With r2SCAN shifted to the HSE06 gap, we obtain for Cu2 Gd1 O4 Y1 (space group P-3m1) a no(589 nm) of 2.22 and a refractive index for 589 nm light polarised parallel to the c-axis of 2.04.

With r2SCAN+rVV10 shifted to the HSE06 gap, we obtain for Cl6 Ge1 Tl1 Y1 (space group P312) a no(589 nm) of 1.99 and a refractive index for 589 nm light polarised parallel to the c-axis of 1.95.